r2SCAN gives the LaCoBC(1 0 0) surface (P4/nmm, #129) (film thickness 9.3 Å) a density of states within about 0.2 eV of the Fermi energy of 0.354 states/eV per atom, a spin polarization around the Fermi energy of -47.88 % and a highest spin magnetic moment among all atomic sites of 1.451 μ_B.
r2SCAN predicts that the (100) surface of Sc4RuCo (I422) (12.5 Å film) has a surface energy γ of 1.24 J/m².
LDA predicts that a neutral v<sub>As</sub> center (site 2 of 3) in InGa<sub>7</sub>P<sub>2</sub>As<sub>6</sub> (Cmm2, #35) (32-atom simulation cell) (remark: doubtful) has a cell spin magnetic moment of 0.266 μ_B and a highest spin magnetic moment among all atomic sites of 0.028 μ_B.
r2SCAN gives the (11-20) surface of Pb3SnO6 (R-3) (8.9 Å film) (remark: doubtful: the cells may differ in a second way, such as a distortion that only some of them made, so their differences needn't come from the stated change) a surface energy γ of 0.87 J/m².
HSE06+D3 gives a two-dimensional crystal of CdClI (P2<sub>1</sub>/m, #11) (2L) a cleaving energy of 0.12 J/m².
r2SCAN predicts that a (11-20)-oriented film of intermetallic LaIrZn (t ≈ 11 Å, outermost Ir atoms replaced with Co) has a computed bandgap of 0.00 eV.
r2SCAN gives O substituting for C (site 1 of 3) in W4MoC5 (P-6m2) (5% O) a length of lattice vector a of 2.912 Å, a cell parameter along the c axis of 14.17 Å, a doped-site bond distance d<sub>avg</sub>, averaged over the 6 nearest neighbours of 2.232 Å and a change in cell volume per atom of 0.050 %.
r2SCAN+SOC predicts that a Rh<sub>Sn</sub> center in ζ′-Au<sub>5</sub>Sn (12.5% Rh doping) has a density of states within about 0.4 eV of the Fermi energy of 0.340 states/eV per atom.
rev-vdW-DF2 predicts that a neutral v<sub>Au</sub> center (site 1 of 3) in intermetallic Ni<sub>3</sub>Au<sub>3</sub>InSn<sub>5</sub> (P3m1, #156) (36-atom simulation cell) has a density of states within about 0.4 eV of the Fermi energy of 0.476 states/eV per atom.
HSE06 gives SnGeSi4 (I-4m2) a computed minimum direct energy gap of 0.811 eV and a direction-averaged hole mass m<sub>h</sub> (harmonic mean) of 0.180 m_0.
vdW-DF3-opt1 predicts that a (110)-oriented film of intermetallic CaMgYZn (t ≈ 10 Å, outermost Ca atoms replaced with Sc) has a work function Φ of 3.48 eV.
r2SCAN+rVV10 predicts that a Pt<sub>Ti</sub> center (12-fold site) in titanium selenide (Ti<sub>5</sub>Se<sub>4</sub>) (I4/m, #87) (substitution level 1/15) has a substitutional energy of 0.32 eV.
AM05 gives Cd<sub>4</sub>O<sub>2</sub>SeS (I-4, #82) (remark: doubtful: it includes the strain energy of another functional's geometry) a heat of formation of -0.74 eV/atom.
TASK gives a (1 0 0) slab of potassium calcium arsenide (KCaAs) (P4/nmm, #129) (film thickness 5.1 Å) (remark: doubtful: the result may have an error that comes from the set-up or the analysis) a computed bandgap of 1.71 eV.
r2SCAN predicts that Hf3TiSe5Te3 (P3m1) (remark: doubtful: it includes the strain energy of another functional's geometry) has a heat of formation of -1.28 eV/atom.
rev-vdW-DF2 predicts that Y<sub>6</sub>S<sub>3</sub>Te<sub>2</sub>Se<sub>4</sub> (P1, #1) (remark: doubtful) has an average electron effective mass of 0.66 m_0.